With LDA (VWN), we obtain for trigonal Ru-Co compound Ru3Co2 (space group No. 164) a density of states within about 0.2 eV of the Fermi level of 1.549 states/eV per atom, a spin polarisation near the Fermi level of -24.72 % and a largest spin moment on one atom of 0.722 μB.
Calculations on rhombohedral bismuth ruthenium oxide BiRuO3 (space group No. 161) (+3% biaxial strain in the (0001) plane, other dimensions held) with GGA-PBEsol yield a density of states within about 0.2 eV of the Fermi level of 0.694 states/eV per atom, an energy relative to the unstrained cell of 30.26 meV/atom and a mean in-plane stress, positive in tension of 13.15 GPa.
With GGA-PBE, we obtain for K2TiMoO6 (space group P4/mmm) (at 15 GPa) a density of states within about 0.2 eV of the Fermi level of 0.090 states/eV per atom.
With GGA-PBE, we obtain for Mg2Ag3In3 (space group P-6m2) (-2.4% biaxial strain in the (0001) plane) a density of states within about 0.2 eV of the Fermi level of 0.290 states/eV per atom, an energy relative to the unstrained cell of 5.608 meV/atom and a mean in-plane stress, positive in tension of -1.672 GPa.
Calculations on rhombohedral ruthenium tungsten nitride RuWN2 (space group No. 166) with GGA-PBE yield a density of states within about 0.2 eV of the Fermi level of 0.594 states/eV per atom and a mean Fermi velocity of 5.455 10⁵ m/s.
With GGA-PBE, we obtain for tetragonal strontium titanium zirconium sulfide Sr2TiZrS6 (space group No. 123) a density of states within about 0.2 eV of the Fermi level of 0.147 states/eV per atom.
With DFT-LDA, we obtain for TaPtSe4 (space group C2/m) (at 1 GPa) a density of states within about 0.2 eV of the Fermi level of 0.565 states/eV per atom.
With r2SCAN meta-GGA, we obtain for cubic Re-Ru compound ReRu (space group No. 221) a density of states within about 0.2 eV of the Fermi level of 1.299 states/eV per atom, a mean Fermi velocity of 5.033 10⁵ m/s, a spin polarisation near the Fermi level of 14.48 % and a largest spin moment on one atom of 0.781 μB.
Calculations on K2ZrMoO6 (space group P4/mmm) (at 6 GPa) with PBE+U yield a density of states within about 0.2 eV of the Fermi level of 0.112 states/eV per atom.
With GGA-PBE, we obtain for monoclinic Mn-Fe-Co compound Mn3Fe4Co (space group No. 12) (remark: doubtful) a density of states within about 0.2 eV of the Fermi level of 0.901 states/eV per atom, a spin polarisation near the Fermi level of 49.41 % and a largest spin moment on one atom of 2.373 μB.
With GGA-PBE, we obtain for cubic Co-Ti compound CoTi (space group No. 221) (at 6 GPa) a density of states within about 0.2 eV of the Fermi level of 1.354 states/eV per atom.
Calculations on CuSnP2 (space group I-42d) with GGA-PBE yield a density of states within about 0.2 eV of the Fermi level of 0.527 states/eV per atom, a shear modulus (Hill average) of 20.10 GPa, a Young's modulus (Hill average) of 55.06 GPa, an elastic constant C11 of 83.60 GPa, an elastic constant C12 of 65.97 GPa and an elastic constant C13 of 60.59 GPa.